Formula	Space group	Case	Theory	Result
V3Mo2Pd	P4/mmm	neutral Pd vacancy, 24-atom cell	WC	DOS near EF (about ±0.4 eV) 1.000 states/eV per atom
Ni₂MnGa	I4/mmm	(100) slab, t_film = 5.6 Å	PBEsol	magnetic moment 1.08 Bohr magnetons per atom